Calculated properties

Q: What does r²SCAN+rVV10 on rescaled r²SCAN geometries give for C at an interstitial site (C_i) in Al2Cu [I4/mcm, tetragonal] (p(CH4) = p(H2) = 1 bar, assuming no compound formation) (remark: not checked against measurements)?
A: The log₁₀ solubility of C (C/host atomic ratio) at 100 °C is -21.9, the log₁₀ solubility of C (C/host atomic ratio) at 400 °C is -10.0 and the log₁₀ solubility of C (C/host atomic ratio) at 800 °C is -4.2.

Q: What does r²SCAN on rescaled RPBE geometries give for the bound vacancy–carbon pair in Co [Fm-3m, cubic] (ferromagnetic, equilibrium vacancy concentration, CH4 and H2 at 1 bar each, assuming no compound formation) (remark: not checked against measurements; this functional tends to overestimate metals' moments)?
A: The log₁₀ solubility of C (C/host atomic ratio) at 100 °C is -46.7, the log₁₀ solubility of C (C/host atomic ratio) at 400 °C is -23.2 and the log₁₀ solubility of C (C/host atomic ratio) at 800 °C is -12.0.

Q: What does r²SCAN+rVV10 on rescaled r²SCAN geometries give for the bound vacancy–carbon pair in Ru [P6_3/mmc, hexagonal] (equilibrium vacancies, 1 bar CH4 + 1 bar H2, compound formation excluded) (remark: not checked against measurements)?
A: The log₁₀ solubility of C (C/host atomic ratio) at 100 °C is -54.2, the log₁₀ solubility of C (C/host atomic ratio) at 400 °C is -27.3 and the log₁₀ solubility of C (C/host atomic ratio) at 800 °C is -14.6.

Task: estimate the PBEsol on rescaled r²SCAN geometries result for C at an interstitial site (C_i) in Ir [Fm-3m, cubic] (p(CH4) = p(H2) = 1 bar, assuming no compound formation) (remark: the same calculation in r2SCAN missed its lab check on heats of solution).
Answer: log₁₀ solubility of C (C/host atomic ratio) at 100 °C -44.0, log₁₀ solubility of C (C/host atomic ratio) at 400 °C -22.1 and log₁₀ solubility of C (C/host atomic ratio) at 800 °C -11.7

Task: estimate the DFT (r2SCAN) result for the bound vacancy–carbon pair in Ti [P6_3/mmc, hexagonal] (equilibrium vacancies, 1 bar CH4 + 1 bar H2, compound formation excluded) (remark: not checked against measurements; a site further from the vacancy may bind it more).
Answer: log₁₀ solubility of C (C/host atomic ratio) at 100 °C -12.2 and log₁₀ solubility of C (C/host atomic ratio) at 400 °C -4.1

Q: What does RPBE on rescaled r²SCAN geometries give for interstitial C in IrSi [Pnma] (under 1 bar each of CH4 and H2, if no compound forms) (remark: not checked against measurements)?
A: The log₁₀ solubility of C (C/host atomic ratio) at 100 °C is -41.3, the log₁₀ solubility of C (C/host atomic ratio) at 400 °C is -20.7 and the log₁₀ solubility of C (C/host atomic ratio) at 800 °C is -10.9.

Task: estimate the DFT (r2SCAN) result for C at an interstitial site (C_i) in ScAl3 [Pm-3m, cubic] (p(CH4) = p(H2) = 1 bar, assuming no compound formation) (remark: not checked against measurements).
Answer: log₁₀ solubility of C (C/host atomic ratio) at 100 °C -20.4, log₁₀ solubility of C (C/host atomic ratio) at 400 °C -9.1 and log₁₀ solubility of C (C/host atomic ratio) at 800 °C -3.6

Task: estimate the RPBE on rescaled r²SCAN geometries result for C at an interstitial site (C_i) in Al3Ti [I4/mmm, tetragonal] (p(CH4) = p(H2) = 1 bar, assuming no compound formation) (remark: not checked against measurements; beyond the dilute limit, so only a formal value).
Answer: log₁₀ solubility of C (C/host atomic ratio) at 800 °C -1.9

Task: estimate the RPBE on rescaled r²SCAN geometries result for the bound vacancy–carbon pair in W [Im-3m, cubic] (equilibrium vacancies, 1 bar CH4 + 1 bar H2, compound formation excluded) (remark: not checked against measurements).
Answer: log₁₀ solubility of C (C/host atomic ratio) at 100 °C -50.4, log₁₀ solubility of C (C/host atomic ratio) at 400 °C -25.3 and log₁₀ solubility of C (C/host atomic ratio) at 800 °C -13.4

Q: What does r²SCAN+rVV10 on rescaled r²SCAN geometries give for interstitial C in Ni2Si [Pnma] (under 1 bar each of CH4 and H2, if no compound forms) (remark: not checked against measurements)?
A: The log₁₀ solubility of C (C/host atomic ratio) at 100 °C is -45.0, the log₁₀ solubility of C (C/host atomic ratio) at 400 °C is -22.9 and the log₁₀ solubility of C (C/host atomic ratio) at 800 °C is -12.4.